cubic Nb4Sc4Ba7RbO24 in P-43m by DFT-PBEsol => shear modulus 93 GPa, Young's modulus 232 GPa
tetragonal Zr2Si2AsS in P4/nmm by DFT (r2SCAN) => shear modulus 94 GPa, Young's modulus 228 GPa
tetragonal Ni2Fe2S in I4/m by DFT (r2SCAN) => mean surface energy of the equilibrium shape 0.93 J/m², share of the equilibrium shape on its main form of face 55 %, flatness of the equilibrium shape 1, elongation of the equilibrium shape 1.19, sphericity of the equilibrium shape 0.89, formation energy of a 5 nm particle 0.010 eV per atom
tetragonal Cd2AgBS4 in I-42m, (103) slab by DFT (r2SCAN) => surface energy 0.4 J/m2
tetragonal Al2CuPN4 in I-42m by r2SCAN+rVV10 => bulk modulus 222 GPa
rhombohedral AlCoO3 in R32 by DFT (r2SCAN) => volume 8 Å³/atom
monoclinic V2Si4O13 in C2 by r2SCAN+U => density 2.37 g/cm³, energy above competing phases 39 meV/atom
SrY2F8 in C2/m by r2SCAN0 => calculated least direct gap 10.76 eV, density 4.83 g/cm³, energy above competing phases 24 meV/atom
monoclinic GaSrNaO3 in Cc by hybrid DFT (HSE06) => calculated least direct gap 4.49 eV, calculated band gap with spin-orbit coupling 4.48 eV
tetragonal Sn2Fe6N in I4/mmm by DFT (r2SCAN) => volume 13 Å³/atom
rhombohedral Al4Pt2Li in R-3m by DFT (r2SCAN) => energy of formation -0.9 eV/atom
monoclinic Ti2Au2AgLiO6 in C2/m by DFT (r2SCAN) => energy of formation -2.0 eV/atom
rhombohedral Sr4Te3 in R-3m by DFT (r2SCAN) => shear modulus 14 GPa, Young's modulus 35 GPa
rhombohedral CrNiO4 in R-3 by r2SCAN+U+rVV10 => calculated least direct gap 1.98 eV
monoclinic IrCaO3 in C2/m by DFT (r2SCAN) => energy of formation -1.8 eV/atom
rhombohedral TaMgLaBaO6 in R3 by hybrid DFT (HSE06) => calculated band gap 5.9 eV
trigonal Sn2Zr7N6 in P-3m1 by DFT (r2SCAN) => energy of formation -1.6 eV/atom
monoclinic Sr2Ba4C9 in C2/m by r2SCAN+rVV10 => shear modulus 26 GPa, Young's modulus 69 GPa
cubic SmLa3Si4O5N6 in P213 by DFT (r2SCAN) => volume 14 Å³/atom
trigonal Bi3Ti11Cs in P-3m1 by r2SCAN+rVV10 => shear modulus 21 GPa, Young's modulus 56 GPa
monoclinic Ga2MgS4 in C2/c by DFT (r2SCAN) => calculated band gap 2.6 eV
orthorhombic TiCoSbO6 in Cmm2 by r2SCAN+U => bulk modulus 235 GPa
cubic W3Ti in Fm-3m, (211) slab by DFT (r2SCAN) => surface energy 3.4 J/m2
hexagonal Mn2SbTe in P-6m2 by DFT (r2SCAN) (remark: the magnetic order is undecided) => net moment 0.0 μB/atom
LiAl2Te4 in P-3m1 by r2SCAN+rVV10 => energy of formation -0.6 eV/atom
tetragonal AlPrO3 in I4/mcm by DFT (r2SCAN) (remark: 4f moments left out) => net moment 0.0 μB/atom
Sc3Rh5B2 in P4/mbm, (311) surface by DFT (r2SCAN) => work function 4.0 eV
tetragonal Bi2Sr9Te6 in P-4m2, neutral Te-site vacancy by r2SCAN+rVV10 => change of the net moment by a vacancy 0.00 μB
monoclinic Sc2Se2S in C2/m, neutral Sc-site vacancy by DFT (r2SCAN) => change of the net moment by a vacancy 0.00 μB
Pd2Hg2Al in Cmmm by DFT (r2SCAN) => volume 18 Å³/atom
monoclinic WCuGdKO6 in P21 by hybrid DFT (HSE06) => volume 13 Å³/atom
AgAl2 in Fm-3m, (210) surface by DFT (r2SCAN) => surface energy 1.0 J/m2